Q: What does HSE06 hybrid DFT give for LaYAl2O6 (R32)?
A: The theoretical bandgap energy is 6.26 eV.

Q: What does r2SCAN meta-GGA give for hexagonal Sn2Co2VNb (P63/mmc)?
A: The density is 8.85 g cm⁻³, the energy relative to competing phases is 151 meV/atom, the energy of cohesion is 4.56 eV per atom and the Fermi-level density of states is 0.38 per eV per atom.

Q: What does r2SCAN+U, with Eu²⁺ and U = 5 eV give for orthorhombic AuPd5Eu2H (Amm2)?
A: The lowest empty 4f level in r2SCAN+U is 9.4 eV and the r2SCAN+U energy of the highest occupied 4f state is -0.6 eV.

Task: estimate the r2SCAN+rVV10 result for orthorhombic Zn2TeS (Pmc21).
Answer: E_f -0.70 eV per atom

Q: What does r2SCAN meta-GGA give for monoclinic Na2AcCmPo4 (P2/m)?
A: The average volume per atom is 37.5 A^3/atom.

Task: estimate the HSE06 hybrid DFT result for LiMgP (P4/nmm).
Answer: average volume per atom 18.2 A^3/atom

Task: estimate the r2SCAN meta-GGA result for triclinic Cr5LiS8 (P-1).
Answer: largest local moment 2.75 Bohr magnetons, volume magnetization μ0M 0.00 T and ferromagnetic stabilization energy relative to the lowest competing magnetic order -19 meV per magnetic atom

Task: estimate the r2SCAN meta-GGA result for Cs3V2O5F4 (P1).
Answer: average volume per atom 20.9 A^3/atom

Task: estimate the DFT (PBE) result for hexagonal Th3PN3 (P63mc).
Answer: magnetic moment 0.00 μ_B/atom

Q: What does r2SCAN meta-GGA give for triclinic WLiS2 (P-1)?
A: The shear modulus of elasticity is 57.7 GPa and the elastic modulus is 143 GPa.

Q: What does HSE06 hybrid DFT give for hexagonal LuRbTe2 (P63/mmc)?
A: The theoretical bandgap energy is 2.15 eV.

Task: estimate the r2SCAN meta-GGA result for trigonal neodymium oxysulfide (P-3m1).
Answer: density 6.27 g cm⁻³ and energy relative to competing phases -128 meV/atom
In experiments on it, the density is 6.47 g/cm³ (X-ray).